DFT results

polar orthorhombic (Pca21) Hf₀.₅Zr₀.₅O₂ with Ni on 6.25% of the cation sites and compensating vacancies on 3.12% of the O sites, zero pressure, one Hf₁₅Zr₁₅Ni₂O₆₂ SQS; r²SCAN+rVV10; volume per cation site 33.41 Å³; mean polar displacement of the anions from their fluorite sites 0.242 Å; net spin moment of the cell (from a start with parallel spins) 4 μB
amorphous In-Ga-Zn oxide (In:Ga:Zn = 1:2:1), O atom (of a hydroxyl; neighbours Ga at 1.87 Å (which has 4 O), Zn at 1.98 Å (4 O); H at 0.987 Å; 0.99 Å from the defect) at interstitial H (charge +1; as a hydroxyl; nearest metals Zn at 2.4 Å, Ga at 2.4 Å, In at 2.4 Å, Ga at 2.8 Å and In at 2.8 Å); r²SCAN with a full core hole (remark: such values missed their lab check; a learned potential made the glass); shift of the onset of the O K-edge absorption (relative to the same atom without the defect) 1.76 eV; shift of the centroid of the O K-edge absorption (relative to the same atom without the defect) 0.98 eV